Crystal & System & Method & Remark & Result \\
\hline
Si-terminated NbSi$_{2}$(10$\bar{1}$2) with one Nb atom 3.3 Å below the surface replaced by Ge & - & rev-vdW-DF2 & this method missed its lab check on pure metals; metastable, as a structure with a displaced host atom lies lower & reaction energy ΔE for host + Ge(s) → Ge-substituted host + Nb(s) 3.90 eV; energy of the impurity at this site relative to the same kind of site 4.1 Å deep (negative means more stable here) -0.38 eV \\
substitutional As on the Rh site 0.8 Å below the Si-terminated (011) surface of MnP-type RhSi & indexed with b < a < c, As off-site after relaxation & BEEF-vdW on rescaled rev-vdW-DF2 geometries & the same calculation in rev-vdW-DF2 missed its lab check on pure metals; metastable, as the impurity lies lower away from the site & energy change on replacing one rhodium atom with arsenic drawn from gaseous AsH$_{3}$ less 3/2 H$_{2}$, the removed atom going to solid rhodium 1.18 eV \\